Calculated properties

gaseous TeCl(NCO), name: chloro(isocyanato)tellurium; PBE0-D3(BJ)//ωB97X-D3(BJ) (remark: not checked against measurements); vertical ionisation energy (VIE) 8.67 eV; IE_ad 8.56 eV; vertical EA 0.97 eV; EA_adiab 2.68 eV; E(neutral) − E(anion) at the anion's equilibrium geometry 3.75 eV
gaseous SiHEt3, name: triethylsilane; B2GP-PLYP-D3(BJ)//ωB97X-D3(BJ) (remark: not checked against measurements); vertical ionisation energy (VIE) 9.83 eV; IE_ad 8.90 eV
gaseous SrCp2, name: bis(cyclopentadienyl)strontium; PBE0-D3(BJ)//ωB97X-D3(BJ) (remark: not checked against measurements); vertical ionisation energy (VIE) 7.54 eV; IE_ad 7.28 eV; EA_adiab 0.36 eV; E(neutral) − E(anion) at the anion's equilibrium geometry 0.48 eV
gaseous SeF3, name: selenium trifluoride; PBE0-D3(BJ)//ωB97X-D3(BJ) (remark: not checked against measurements); vertical ionisation energy (VIE) 11.24 eV; IE_ad 8.86 eV; vertical EA 2.49 eV; E(neutral) − E(anion) at the anion's equilibrium geometry 3.38 eV
gaseous IrH2Cl2, name: dichlorodihydridoiridium; ωB97M-V//ωB97X-D3(BJ) (remark: not checked against measurements); vertical ionisation energy (VIE) 9.63 eV; IE_ad 9.44 eV; vertical EA 2.74 eV; EA_adiab 3.02 eV; E(neutral) − E(anion) at the anion's equilibrium geometry 3.19 eV
gaseous AsOBr2, name: dibromooxoarsenic; ωB97M-V//ωB97X-D3(BJ) (remark: not checked against measurements; spin-contaminated); vertical ionisation energy (VIE) 10.15 eV
gaseous YOBr, name: bromooxoyttrium; PBE0-D3(BJ)//ωB97X-D3(BJ) (remark: not checked against measurements); vertical ionisation energy (VIE) 9.06 eV; IE_ad 8.78 eV; vertical EA 1.35 eV; EA_adiab 1.43 eV; E(neutral) − E(anion) at the anion's equilibrium geometry 1.49 eV
gaseous MoCl(OEt), name: chloro(ethoxo)molybdenum; CCSD(T)//ωB97X-D3(BJ) (remark: not checked against measurements); vertical ionisation energy (VIE) 7.77 eV; IE_ad 7.25 eV; vertical EA 0.89 eV; EA_adiab 1.50 eV; E(neutral) − E(anion) at the anion's equilibrium geometry 2.01 eV
gaseous WCl5(NCMe), name: (acetonitrile)pentachlorotungsten; r²SCAN-D4//ωB97X-D3(BJ) (remark: not checked against measurements); vertical ionisation energy (VIE) 7.63 eV; IE_ad 7.53 eV; vertical EA 2.50 eV; EA_adiab 2.87 eV; E(neutral) − E(anion) at the anion's equilibrium geometry 2.99 eV
gaseous SnMe2Et, name: ethyldimethyltin; CCSD(T)//ωB97X-D3(BJ) (remark: not checked against measurements); vertical ionisation energy (VIE) 7.13 eV; IE_ad 6.29 eV; vertical EA 1.00 eV; EA_adiab 1.65 eV; E(neutral) − E(anion) at the anion's equilibrium geometry 2.04 eV
gaseous HfI4, name: hafnium tetraiodide; B2GP-PLYP-D3(BJ)//ωB97X-D3(BJ) (remark: not checked against measurements); vertical ionisation energy (VIE) 9.33 eV; IE_ad 9.26 eV; EA_adiab 1.41 eV
gaseous B(CF3), name: (trifluoromethyl)boron; ωB97M-V//ωB97X-D3(BJ); vertical ionisation energy (VIE) 10.41 eV; IE_ad 10.17 eV
gaseous NBr, name: nitrogen monobromide; ωB97M-V//ωB97X-D3(BJ) (remark: not checked against measurements; spin-contaminated); vertical ionisation energy (VIE) 10.69 eV; vertical electron detachment energy of the weakly bound anionic fragment complex 3.19 eV
gaseous WPhF5, name: pentafluoro(phenyl)tungsten; r²SCAN-D4//ωB97X-D3(BJ) (remark: not checked against measurements); vertical ionisation energy (VIE) 9.63 eV; AIE (cation rearranges) 9.46 eV; vertical EA 2.23 eV; EA_adiab 2.70 eV; E(neutral) − E(anion) at the anion's equilibrium geometry 3.09 eV
gaseous AuBr2, name: gold dibromide; r²SCAN-D4//ωB97X-D3(BJ) (remark: not checked against measurements); vertical ionisation energy (VIE) 9.72 eV; vertical EA 3.82 eV; EA_adiab 3.90 eV; E(neutral) − E(anion) at the anion's equilibrium geometry 4.00 eV
gaseous SnCl2I, name: dichloroiodotin; ωB97M-V//ωB97X-D3(BJ) (remark: not checked against measurements); vertical ionisation energy (VIE) 9.09 eV; IE_ad 8.30 eV; EA_adiab 4.01 eV
gaseous TaI, name: tantalum monoiodide; ωB97M-V//ωB97X-D3(BJ) (remark: not checked against measurements; a ground state's spin is unsure); vertical ionisation energy (VIE) 7.01 eV; IE_ad 6.95 eV
gaseous WH2, name: tungsten dihydride; B2GP-PLYP-D3(BJ)//ωB97X-D3(BJ) (remark: not checked against measurements); vertical ionisation energy (VIE) 8.25 eV; AIE (cation rearranges) 8.26 eV; vertical EA 0.58 eV; EA_adiab 0.64 eV; E(neutral) − E(anion) at the anion's equilibrium geometry 1.67 eV
gaseous GeF3Br, name: bromotrifluorogermane; ωB97M-V//ωB97X-D3(BJ); vertical ionisation energy (VIE) 12.25 eV
gaseous GaCl(PH3), name: chloro(phosphine)gallium; r²SCAN-D4//ωB97X-D3(BJ) (remark: not checked against measurements); vertical ionisation energy (VIE) 8.88 eV; IE_ad 8.11 eV; vertical EA 0.21 eV; EA_adiab 0.34 eV; E(neutral) − E(anion) at the anion's equilibrium geometry 0.47 eV
gaseous LaH2(OH), name: dihydrido(hydroxo)lanthanum; CCSD(T)//ωB97X-D3(BJ) (remark: not checked against measurements); vertical ionisation energy (VIE) 8.59 eV; AIE (cation rearranges) 6.18 eV; vertical EA 0.60 eV; EA_adiab 0.69 eV; E(neutral) − E(anion) at the anion's equilibrium geometry 0.77 eV
gaseous NiBr, name: nickel monobromide; PBE0-D3(BJ)//ωB97X-D3(BJ) (remark: not checked against measurements); vertical ionisation energy (VIE) 8.84 eV
gaseous GeOI2, name: diiodooxogermanium; CCSD(T)//ωB97X-D3(BJ); vertical ionisation energy (VIE) 10.02 eV
gaseous Mo(Me-amd)2, name: bis(N,N'-dimethylacetamidinato)molybdenum; ωB97M-V//ωB97X-D3(BJ) (remark: not checked against measurements); vertical ionisation energy (VIE) 5.88 eV; IE_ad 5.44 eV